DFT results

Mg₃Cd₂O₅ (No. 71), +1% biaxial strain in the (001) plane
functional: PBEsol
cell parameter a: 3.119 angstrom
b lattice parameter: 4.481 angstrom
unit cell dimension c: 15.75 angstrom
mass per unit volume: 5.700 g/cm3
mean distance to the closest neighbouring atom: 2.150 angstrom
minimum distance from Cd to its nearest neighbors: 2.248 angstrom

Zr₂Ti₃N₅ (No. 166), -1% biaxial strain in the (0001) plane
functional: PBE
cell parameter a: 3.083 angstrom
unit cell dimension c: 38.27 angstrom
mass per unit volume: 6.264 g/cm3
mean distance to the closest neighbouring atom: 2.168 angstrom
minimum distance from Ti to its nearest neighbors: 2.145 angstrom
d_max from Ti to its first coordination shell: 2.149 angstrom